First-principles data

Platinum atoms randomly occupying copper lattice sites in cubic copper (space group No. 225) (N_defects/N_sites = 12.0/100, static ions, directional average) was studied in LDA + Kubo-Greenwood on PBEsol geometries (remark: spin-orbit coupling, which is left out, would probably raise it), where its ρ0 equals 17.3 uOhm cm and its specific residual resistivity of the defects ρ0/c equals 1.4 μΩ cm per % of sites. Within r²SCAN+rVV10, the reaction P-O + HBr → P-Br + H-O of one molecule with one P-O bond in borophosphosilicate glass with three B and two P to 14 Si (modelled as Si28B6P4O75) (at one 1.56 Å bond picked as typical, with the attacked P bonded to 4 O, and the leaving O to 1 P and 1 Si at an angle of 143° to the bond, in the product) (remark: the glass is a bond-switching model; other bonds change too) is found to have a separation between the P under attack and the departing O of 2.92 Å, a P–Br distance (attacked atom to the molecule's Br) of 2.18 Å, a d(Br_molecule–H_transferred) of 2.24 Å and an O(leaving)–H(transferred) distance of 0.97 Å. Within r²SCAN+rVV10 + harmonic transition-state theory on rescaled rev-vdW-DF2 geometries and vibrations, O out-diffusion at Si-terminated TaSi2(10-12) (O coverage 9.8 atoms/nm² (10 per cell), most weakly bound atom moving from its most stable subsurface site (depth ≤ 2.15 Å) to its most stable surface site, the rest staying adsorbed) (remark: not checked against measurements; a whole plane shifted sideways, so it may depend on the slab's size) is found to have a log₁₀[k(200 °C)/s⁻¹] of -15.0, a log₁₀[k(300 °C)/s⁻¹] of -10.1 and a log₁₀[k(400 °C)/s⁻¹] of -6.6. Within r²SCAN on r²SCAN+rVV10 geometries, a Ta atom (in C8H24N4Ta; bonded to 4 N, and to 2 O of the surface) of the adsorbed product of the step O-H* + Ta(NMe2)5 → O-Ta(NMe2)4* + HNMe2 on La2O3(0001) (hexagonal, hydroxylated, 10.0 OH/nm²) (adsorption density 0.83 nm⁻²) (remark: one of several forms of this termination; the surface is metastable, as it has a lower form; the product may have lower forms; a little less sure, as it converged slowly) is found to have a Bader charge on Ta in the core-hole state, including the charge of the hole of 2.45 e and a number of electrons gained by the adsorbate on core-hole formation from Bader analysis, which overestimates the charge transfer of 0.36. Within GGA-PBEsol, diffusion of interstitial palladium in theta-aluminium oxide (path: the lowest for long-range travel along one line, charge 0) (remark: not checked against measurements) is found to have a lowest principal value of the elastic dipole difference, saddle point minus orientation-averaged ground state (positive = expansive) of -2.8 eV, a second-largest eigenvalue of the migration dipole tensor P_sad − ⟨Pgs⟩, ground state averaged over its orientations, positive sign for dilation of -1.9 eV and a largest eigenvalue of ΔPij = Pij(saddle) − ⟨Pij(ground state)⟩ averaged over orientations (positive for lattice expansion) of -0.5 eV. The reaction O-SiH2(SiH3)* + H2O → O-SiH2(OH)* + SiH4 (co-reactant's ligand exchange; following O-H* + Si3H8 → O-SiH2(SiH3)* + SiH4; the grafted Si is bonded to one O of the surface) on α-cristobalite SiO2(101) with 4.9 single silanols per nm² (1.63 nm² cell) was studied in HSE06-D3(BJ)//r²SCAN+rVV10 (remark: r2SCAN+rVV10 missed its lab check on barriers), where its activation energy Ea measured from the adsorbed state equals 1.56 eV, its ETS relative to the separated reactants equals 0.84 eV and its reverse energy barrier from the product state before desorption equals 2.39 eV. An In atom (bonded to 5 O; 2.77 Å from the defect) at an O vacancy (charge +2; the missing O was bonded to 4 In; nearest metals In at 2.3 Å, In at 2.5 Å, In at 2.7 Å, In at 2.8 Å and Zn at 3.1 Å) in amorphous In-Zn oxide (In:Zn = 1:1) was studied in r²SCAN (remark: not checked against measurements; a learned potential made the glass; includes a lasting rearrangement of the glass; without the cell's charged background, about 0.2 eV higher per unit of positive charge; with the core hole its sign may differ), where its In 1s BE shift (initial state only) vs. mean In BE of the defect-free film equals 0.32 eV and its initial-state ΔBE(In 1s) vs. the same atom without the defect equals 0.38 eV. Within r²SCAN-D4/SMD//B3LYP-D4 with 12 explicit outer waters, the deprotonation of [TeF(OH)3(H2O)] in water to give [TeOF(OH)2]⁻, H2O and H⁺ (remark: the same calculation in ωB97M-V/SMD missed its lab check; the method's mean absolute error on like measurements is 2.6 log units; a species may have a lower form) is found to have a pK_a at 25 °C of 2.3. orthorhombic Ag3Sn (space group No. 59) (Strukturbericht D0_a, b < c < a setting, shearing along [100] on (010), other stresses held at zero) was studied in r²SCAN, where its stored elastic energy under 12.1% shear deformation equals 24.0 meV atom⁻¹, its stored elastic energy under 14% shear deformation equals 29.9 meV atom⁻¹ and its stored elastic energy under 17.5% shear deformation equals 40.2 meV atom⁻¹. A substitutional germanium impurity at the bismuth site in rhombohedral bismuth(III) telluride (space group No. 166) was studied in DD-RSH-CAM + a hydrogenic model with r²SCAN's band mass (remark: spin-orbit coupling matters here, and is left out; this method missed its lab check), where its acceptor ionization energy (0/1-) equals 0.00 eV and its transition level ε(0/1-) measured down from the CBM equals 0.70 eV. A C atom (bonded to H and 2 C, and to 3 Mo of the surface) of intact adsorbed RuCp2 on pristine molybdenum (110) substrate (adsorption density 0.89 nm⁻²) was studied in r²SCAN ΔSCF on r²SCAN+rVV10 geometries (remark: not checked against measurements; partly dissociated, with a bond stretched by over 18%), where its work-function-corrected C 1s BE shift (adsorbate-free surface Φ added) relative to C bonded to H, 2 C and Ru in gas-phase Ru(C5H5)2 equals -1.08 eV, its initial-state part of the C 1s shift (relative to C bonded to H, 2 C and Ru in gaseous RuCp2, after adding the adsorbate-free surface's work function) equals 1.67 eV and its final-state (screening) part of the C 1s shift (relative to C bonded to H, 2 C and Ru in gaseous RuCp2, after adding the adsorbate-free surface's work function) equals -2.75 eV. Within r²SCAN+rVV10, the reaction O(surface) + 2 HF(g) → 2 F(surface) + H2O(g) on initially clean m-ZrO2(001) after O → 2 F exchange at 8.4 O/nm² (rearranged structure) (1.07 nm² surface cell) (remark: not checked against measurements; a rebuilt layer, which a real surface needn't reach) is found to have a mean energy change of the reaction on going from zero to this coverage of -2.13 eV and a mean energy change of the reaction on going from 5.6 nm⁻² to this coverage of -1.51 eV. the intermediate (INT) along the aqueous-phase pathway for Ge–O bond breaking by F⁻ in the Ge(OH)3-OGe(OH)3 cluster model of GeO2 (6 further explicit waters, etchant at 1 mol/L, associative path; at this point: adduct) was studied in ωB97M-V/SMD//B3LYP-D4, where its Ge–O(leaving group) Wiberg bond index equals 0.57, its intrinsic atomic orbital (IAO) charge on the Ge center equals 1.76 e, its leaving-oxygen IAO charge equals -0.94 e and its Ge-F WBO (newly formed bond) equals 0.47. A substitutional silicon impurity at the germanium site paired with a substitutional aluminum impurity at the germanium site in quartz-type germanium oxide (spin-1/2 center with charge 0 and roughly C1 symmetry) was studied in PBEsol on HSE06 geometries (remark: HSE06, which gave the structure, may spread the hole too far), where its total net spin on aluminum atoms equals -0.01 electrons, its total net spin on germanium atoms equals -0.01 electrons, its total net spin on oxygen atoms equals 1.02 electrons and its total net spin on silicon atoms equals 0.00 electrons. the reaction Ta((CH3)3CN)(N(CH3)2)2(NH2)* → Ta((CH3)3CN)(N(CH3)2)(NH2)* + N(CH3)2* on N-terminated ε-TaN(10-11) was studied in optB88-vdW//rev-vdW-DF2 (remark: this method puts whole depositions too far uphill), where its reaction energy for separately adsorbed reactants and products equals -0.92 eV. SiH2I on Si-terminated tetragonal WSi2(112) in the presence of preadsorbed bromine (6.4 × 10¹⁴ atoms/cm²) (surface cell area 1.24 nm²) was studied in rev-vdW-DF2 (remark: the surface itself rearranges; the layer rearranges into a higher form than its reference, and a lower one may exist; the layer has a lower arrangement that the search missed), where its Bader charge on the adsorbate (net) equals 0.06 e, its ΔΦ_ads equals -0.09 eV and its largest harmonic frequency of the adsorbed species equals 2178 1/cm. Within ωB97X-D3(BJ), the product complex of the vapor-phase ligand redistribution TaH2I3 + AlH3 → TaH3I2 + AlH2I (in the singlet electronic state) is found to have an Al–I distance (bond formed in the reaction) of 2.47 Å and a MBO(Al–I) for the bond formed during the reaction of 1.13. Within r²SCAN, an O atom (bonded to 1 In, 1 Ga and 2 Zn; to 1 In, 1 Ga and 1 Zn without the defect; 2.96 Å from the defect) at an O vacancy with one H 2.7 Å away (charge -1; as H on metal; the missing O was bonded to 2 In and 1 Ga; the metals nearest to the vacant site are In at 1.5 Å, Ga at 1.7 Å, In at 2.9 Å, Zn at 3.2 Å and In at 3.3 Å) in a-InGaZnO (In:Ga:Zn = 3:1:1) (remark: such values missed their lab check; a learned potential made the glass; metals trap two of the electrons, and in HSE06 such forms are almost never as stable as charge +1; includes a lasting rearrangement of the glass) is found to have a C_Q(¹⁷O) of 4.59 MHz and a quadrupolar asymmetry parameter ηQ of 0.66. Al/Ru-terminated RuAl(110) with one Ru atom 2.1 Å below the surface replaced by Zn was studied in RPBE on rescaled rev-vdW-DF2 geometries (remark: the same calculation in rev-vdW-DF2 missed its lab check on pure metals), where its substitutional formation energy E_form (Zn supplied by solid zinc, Ru removed to solid ruthenium) equals 0.32 eV and its energy of the impurity at this site relative to the same kind of site 4.2 Å deep (negative means more stable here) equals -0.26 eV. Within HSE06 ΔSCF on r²SCAN+rVV10 geometries, an O atom (bonded to H and O, and to Ga of the surface) of intact adsorbed H2O2 on bare GaN (10-10) substrate (adsorption density 1.01 nm⁻²) (remark: its lab check passed, but had no case like this; at best metastable, as a reacted form is lower; less sure, as electrons probably drifted into a level that the hole pulls down) is found to have a binding energy Eb of the oxygen 1s level with respect to the vacuum level of the surface without adsorbates (calibrated to one measured line) of 539.77 eV. The etch step CHF3(g) → CF2 (on 1 C and 1 Si) + F (on 1 Si) + H (on 1 C) (CHF3 breaking its C-F bond) on bare 4H-SiC(11-20) (1.07 nm² cell) was studied in RPBE//r²SCAN+rVV10 (remark: not checked against measurements), where its adsorption energy before reaction (negative if bound) equals 0.16 eV and its reaction energy with the separated reactants as the zero of energy equals -2.22 eV. Within HSE06 on r²SCAN geometries, an O atom (bonded to 2 In and 1 Zn at 1.94 to 2.24 Å) in amorphous In-Ga-Zn oxide (In:Ga:Zn = 5:1:6) (defect-free, quenched sample 7) (remark: such values missed their lab check; a learned potential made the glass) is found to have a C_Q(¹⁷O) of 3.30 MHz. O_i near the a-HfO2/1L-WSe2 interface (0.1 Å into the monolayer WSe2 from interface 1, bonded to 1 Hf + 1 Se at charge 0, bonded to 3 Hf at charge -2, Fermi level at the VBM of monolayer WSe2, against O2 molecules) was studied in HSE06+D3(BJ) (remark: one site in one model; the defect moves or rebonds away from this site; not converged with the cell's size; its depth differs with its charge; not checked against measurements), where its formation energy of the -2 charge state equals -1.01 eV. An ordered monolayer of the carboxylic acid C12H22O2 (R-COOH → RCOO* + H*, R = undec-10-enyl, H* on a surface anion) on unpassivated (10-10) face of wurtzite ZnO (molecular coverage 2.98 nm⁻², 1 per periodic cell) was studied in BEEF-vdW on rev-vdW-DF2 geometries (remark: this kind of calculation missed its lab check; such changes were mostly too negative), where its change in work function after coating, taken as the vacuum-level step with band bending neglected equals -0.46 eV.